orthorhombic Ho2Rh3Sn5 (Cmc21, #36) was studied in r2SCAN, where its formation energy equals -0.75 eV per atom.

Sr3V2O8 (R-3m) was studied in HSE06, where its formation energy equals -2.95 eV per atom.